Simulation summary

* RuIr6Ga in P4/mmm, Hg substituting for Ga, 1 in 4: SCAN+rVV10 mean density of states in a window of roughly ±0.4 eV centred on EF 0.683 states/eV per atom
* PtNi6Ge in #187, neutral Pt-on-Ni antisite defect (site 2 of 2), 24-atom cell: HSE06 hybrid DFT (remark: doubtful: the cells may be in different spin or electronic states, so their differences needn't come from the stated change) mean density of states in a window of roughly ±0.4 eV centred on EF 0.332 states/eV per atom, spin polarisation of the electronic states near the Fermi level -23.66 %, M_tot per cell 13.39 μB, largest on-site spin moment 0.868 μB